Computed values

Au5Bi6 (C2/m); r2SCAN+rVV10; average atomic basin volume of gold from Bader analysis 23.7 Å³; average atomic basin volume of bismuth from Bader analysis 26.4 Å³
LaVN2 (C2); DFT (r2SCAN); average atomic basin volume of lanthanum from Bader analysis 20.5 Å³; average atomic basin volume of vanadium from Bader analysis 11.0 Å³; average atomic basin volume of nitrogen from Bader analysis 14.4 Å³
YNiRh (Imma); DFT (r2SCAN); average atomic basin volume of yttrium from Bader analysis 14.4 Å³; average atomic basin volume of nickel from Bader analysis 14.7 Å³; average atomic basin volume of rhodium from Bader analysis 19.7 Å³
In5 Sc6 Zn1 (Cmmm, orthorhombic); DFT (r2SCAN); average atomic basin volume of scandium from Bader analysis 13.6 Å³; average atomic basin volume of zinc from Bader analysis 24.9 Å³; average atomic basin volume of indium from Bader analysis 30.7 Å³
CoZrSbO6 (P42nm); r2SCAN+U; average atomic basin volume of cobalt from Bader analysis 7.9 Å³; average atomic basin volume of zirconium from Bader analysis 10.0 Å³; average atomic basin volume of antimony from Bader analysis 8.9 Å³; average atomic basin volume of oxygen from Bader analysis 12.9 Å³
Fe1 Rh5 Sc4 (P4/mmm, tetragonal); DFT (r2SCAN); average atomic basin volume of scandium from Bader analysis 9.9 Å³; average atomic basin volume of iron from Bader analysis 11.4 Å³; average atomic basin volume of rhodium from Bader analysis 21.6 Å³
K2TaCl6 (Fm-3m); r2SCAN+rVV10; average atomic basin volume of potassium from Bader analysis 21.8 Å³; average atomic basin volume of tantalum from Bader analysis 12.0 Å³; average atomic basin volume of chlorine from Bader analysis 29.9 Å³
La3IrSn3Ge2 (P-62m); DFT (r2SCAN); average atomic basin volume of lanthanum from Bader analysis 23.4 Å³; average atomic basin volume of iridium from Bader analysis 24.9 Å³; average atomic basin volume of tin from Bader analysis 25.6 Å³; average atomic basin volume of germanium from Bader analysis 27.5 Å³
Au2 Ba1 Zn5 (Immm, orthorhombic); DFT (r2SCAN); average atomic basin volume of barium from Bader analysis 25.8 Å³; average atomic basin volume of gold from Bader analysis 25.8 Å³; average atomic basin volume of zinc from Bader analysis 16.6 Å³
Cs4 F10 Np1 (I4/m, tetragonal); r2SCAN+U; average atomic basin volume of cesium from Bader analysis 36.7 Å³; average atomic basin volume of neptunium from Bader analysis 13.2 Å³; average atomic basin volume of fluorine from Bader analysis 16.3 Å³
Al1 Ni1 Pt2 (P4/mmm, tetragonal); DFT (r2SCAN); average atomic basin volume of platinum from Bader analysis 19.3 Å³; average atomic basin volume of nickel from Bader analysis 10.6 Å³; average atomic basin volume of aluminum from Bader analysis 4.9 Å³
PbCd(SeO4)2 (R-3); DFT (r2SCAN); average atomic basin volume of lead from Bader analysis 21.2 Å³; average atomic basin volume of cadmium from Bader analysis 14.3 Å³; average atomic basin volume of selenium from Bader analysis 8.1 Å³; average atomic basin volume of oxygen from Bader analysis 14.3 Å³
Bi1 Cu2 O4 (Fddd, orthorhombic); r2SCAN+U; average atomic basin volume of bismuth from Bader analysis 15.5 Å³; average atomic basin volume of copper from Bader analysis 9.5 Å³; average atomic basin volume of oxygen from Bader analysis 12.2 Å³
Fe1 Mg1 Y1 (Cmcm, orthorhombic); DFT (r2SCAN); average atomic basin volume of yttrium from Bader analysis 18.2 Å³; average atomic basin volume of magnesium from Bader analysis 22.9 Å³; average atomic basin volume of iron from Bader analysis 26.2 Å³
ordered Zr0.5Ti0.5N (R-3m, rhombohedral); DFT (r2SCAN); average atomic basin volume of zirconium from Bader analysis 11.0 Å³; average atomic basin volume of titanium from Bader analysis 8.1 Å³; average atomic basin volume of nitrogen from Bader analysis 12.0 Å³
Cs1 Gd1 Hg1 S3 (Cmcm, orthorhombic); r2SCAN+rVV10; average atomic basin volume of cesium from Bader analysis 36.8 Å³; average atomic basin volume of gadolinium from Bader analysis 16.6 Å³; average atomic basin volume of mercury from Bader analysis 22.6 Å³; average atomic basin volume of sulfur from Bader analysis 31.5 Å³